a-Ta₂O₅ (4.7 OH/nm²), reaction O-H* + MoO2Cl2 → O-MoO2Cl* + HCl, lateral cell area: 1.27 nm²
functional: r²SCAN+rVV10
remark: this method missed its lab check on barriers; a higher saddle may lie on the way; a lower path may exist; a proton moves first, over the path's highest saddle; one patch of a glass that a learned potential made; the slab has a lower form
transition-state energy of a proton's move on adsorption (relative to the separated reactants): -1.00 eV

AlN(0001) with three NH₂ and one NH₃ per four surface Al atoms, reaction N-H* + MoF6 → N-MoF5* + HF, lateral cell area: 1.00 nm²
functional: optB88-vdW//r²SCAN+rVV10
remark: r2SCAN+rVV10 missed its lab check on barriers; a lower path may exist; a proton moves first, over the path's highest saddle; the polar slab has an unscreened field
transition-state energy of a proton's move on adsorption (relative to the separated reactants): 0.08 eV

a-HfO₂ (6.7 OH/nm²), reaction SiPh(OMe)3 → SiPh(OMe)2* + OMe* (SiPh(OMe)3 = trimethoxy(phenyl)silane), lateral cell area: 1.19 nm²
functional: HSE06-D3(BJ)//r²SCAN+rVV10
remark: r2SCAN+rVV10 missed its lab check on barriers; a lower path may exist; a proton moves first, over the path's highest saddle; one patch of a glass that a learned potential made
transition-state energy of a proton's move on adsorption (relative to the separated reactants): -1.29 eV